{"compound": "Pb2CGe", "space_group": "I-42d", "method": "GGA-PBEsol", "formation energy [eV atom⁻¹]": 0.9}
{"compound": "SnGeO4", "space_group": "P-421m", "method": "r²SCAN", "formation energy [eV atom⁻¹]": -1.8}
{"compound": "InPO2S2", "space_group": "P1", "method": "HSE", "formation energy [eV atom⁻¹]": -1.2}
{"compound": "CoRhAg2Te8", "space_group": "C2/m", "method": "r²SCAN+rVV10", "formation energy [eV atom⁻¹]": -0.2}